Computed values

interstitial Cu near the interface of SiO2 on Si3N4, 0.5 Å into the amorphous SiO2 from interface 2, bonded to 2 N + 2 O at charge +2, bonded to 1 N + 1 O + 2 Si at charge -1 / TASK (remark: one site in one model; a metastable level in HSE06; not converged with the cell's size; the same calculation in HSE06 missed its lab check) / E(0/-1) − E_V, with E_V of amorphous Si3N4 2.81 eV
near-interfacial V_N in an amorphous Al2O3/Si3N4 bilayer, both layers amorphous, 3.1 Å into the amorphous Si3N4 from interface 2, at a site bonded to 3 Si / HSE06 (remark: one site in one model; a metastable level; not converged with the cell's size; this method missed its lab check) / E(+1/0) − E_V, with E_V of amorphous Si3N4 3.19 eV / (+1/0) charge transition level below the CBM of amorphous Si3N4 1.25 eV / E(+1/0) − E_V, with E_V of amorphous Al2O3 5.32 eV / (+1/0) charge transition level below the CBM of amorphous Al2O3 0.12 eV